## aqueous cleavage of the Si-O bond of Si(CH3)(OH)2-OSiH3 (a cluster model of a low-k organosilicate) by HO2⁻ (keeping its O-O bond), 1 M etchant, 3 more waters treated explicitly, associative channel
ωB97M-V/SMD//B3LYP-D4 results
remark: this method missed its lab check; the change with temperature is unreliable
Gibbs free energy of activation ΔG‡ at 80 °C for the greatest climb from the reactants or any previously reached minimum: 61.6 kJ mol⁻¹
base-10 logarithm of the per-bond Eyring rate in s⁻¹ at 80 °C and an etchant concentration of 1 mol L⁻¹: 3.8

## Mg-substituted anatase TiO<sub>2</sub> with 1 Mg on the Ti sublattice and 1 vacancy on the O sublattice per 16 f.u., stress-free Pm cell, most stable ordering found, in the frame of the ideal anatase cell with a ≤ b
r²SCAN+rVV10 results
remark: not checked against measurements; includes local shifts around the defects
avg. Ti polar shift ∥ a: 0.000 Å
average polar displacement of Ti along b: 0.001 Å
c component of the average Ti polar displacement: 0.002 Å

## wet-etch step in which aqueous Cl⁻ breaks the Ge-O bond of Ge(OH)<sub>3</sub>-OSiH<sub>3</sub> (cluster model for SiGe oxide), 1 M etchant, 3 more waters treated explicitly, associative channel
ωB97M-V/C-PCM//B3LYP-D4 results
remark: this method missed its lab check
Gibbs energy change ΔG for forming the prereaction complex from the separated reactants at 25 °C: 5.9 kJ mol⁻¹
ΔG of TS1 for Ge-Cl bond formation at 25 °C with respect to the separate reactants: 28.9 kJ mol⁻¹
Gibbs free energy of the intermediate (adduct) relative to the separated reactants at 25 °C: 28.5 kJ mol⁻¹
Gibbs free energy of TS2 (Ge–O bond cleavage) relative to the separated reactants at 25 °C: 85.2 kJ mol⁻¹
G<sub>rel</sub> of the product complex (25 °C, reference: infinitely separated reactants): 36.0 kJ mol⁻¹

## a 4-layer stack of MoS2 in AbA BcB CaC AbA stacking, sites lettered from the bottom, anions in capitals, doped by two symmetric gates, carriers at 300 K, atoms held fixed
rev-vdW-DF2 results
remark: not checked against measurements
proportion of carriers residing in layer 1 from the bottom for a total sheet hole density of 3×10¹³ cm⁻²: 0.11
proportion of carriers residing in layer 2 from the bottom for a total sheet hole density of 3×10¹³ cm⁻²: 0.28
proportion of carriers residing in layer 3 from the bottom for a total sheet hole density of 3×10¹³ cm⁻²: 0.38
proportion of carriers residing in layer 4 from the bottom for a total sheet hole density of 3×10¹³ cm⁻²: 0.23
proportion of carriers residing in layer 1 from the bottom for a total sheet hole density of 1×10¹³ cm⁻²: 0.05
proportion of carriers residing in layer 2 from the bottom for a total sheet hole density of 1×10¹³ cm⁻²: 0.28

## perovskite cell of 8 BaTiO<sub>3</sub> units with 6 of its titanium atoms replaced by hafnium, single SQS, zero stress, space group P4mm
HSE06 on r²SCAN+rVV10 geometries results
remark: not checked against measurements
computed band gap E<sub>g</sub>: 4.4 eV

## reaction Al(CH3CH(CH2)CH3)2(CH3CH(CH3)O)* → Al(CH3CH(CH2)CH3)2* + CH3CH(CH3)O* on Al-terminated γ-TiAl(110)
rev-vdW-DF2 results
remark: this method missed its lab check
transition-state energy relative to the adsorbed reactant: 0.79 eV
transition-state energy relative to the gas-phase reactant: -1.27 eV

## conversion of surface-bound cyclo[C(O)CH<sub>2</sub>CHCHCHCHCH<sub>2</sub>CH] to cyclo[C(O)CH<sub>2</sub>CHCHCHCHCHCH] by O adatoms, with OH* as co-product, on Cu(111)
r²SCAN+rVV10//rev-vdW-DF2 results
remark: not checked against measurements
reaction energy at infinite separation of the adsorbed species: -0.57 eV

## C on In's site in free-standing monolayer InSe
rev-vdW-DF2 results
remark: such values missed their lab check
(+/0) CTL above the VBM: 1.02 eV
(+/0) CTL below the CBM: 0.44 eV
absolute (+1/0) transition level (vacuum level = 0): -5.14 eV
(0/-) CTL above the VBM: 1.46 eV
(0/-) CTL below the CBM: 0.01 eV
absolute (0/-1) transition level (vacuum level = 0): -4.70 eV